First-principles data

| Formula | Space group | Case | Theory | Result |
|---|---|---|---|---|
| monoclinic HfO2 | P21/c | Al on Hf's site next to Nb on Hf's site | r2SCAN meta-GGA | association energy (Al$_{Hf}^{×}$ + Nb$_{Hf}^{•}$ → (Al$_{Hf}$–Nb$_{Hf}$)$^{•}$, energy released on pairing) 0.22 eV; association energy (Al$_{Hf}$′ + Nb$_{Hf}^{•}$ → (Al$_{Hf}$–Nb$_{Hf}$)$^{×}$, energy released on pairing) 0.42 eV; association energy (Al$_{Hf}$′ + Nb$_{Hf}^{×}$ → (Al$_{Hf}$–Nb$_{Hf}$)′, energy released on pairing) 0.09 eV; association energy (Al$_{Hf}$′ + Nb$_{Hf}$′ → (Al$_{Hf}$–Nb$_{Hf}$)′′, energy released on pairing) -0.09 eV |
| monoclinic Ga$_{2}$O$_{3}$ | - | (In$_{Ga}$ + Ti$_{Ga}$) complex | r2SCAN meta-GGA | association energy (In$_{Ga}^{×}$ + Ti$_{Ga}^{•}$ → (In$_{Ga}$–Ti$_{Ga}$)$^{•}$, energy released on pairing) 0.03 eV; association energy (In$_{Ga}^{×}$ + Ti$_{Ga}^{×}$ → (In$_{Ga}$–Ti$_{Ga}$)$^{×}$, energy released on pairing) 0.02 eV |